Crystal  Symmetry  Method  Formation energy [eV per atom]
CsPCl<sub>4</sub>  C2/m  r2SCAN+rVV10  -1.31